crystal	space group	functional	Fröhlich parameter max(αe, αh) with r²SCAN phonons
FLi	-	r2SCAN's bands and phonons, by Fröhlich's formula	11
Al2CaSe4	Cccm	r2SCAN's bands and phonons, by Fröhlich's formula	1.7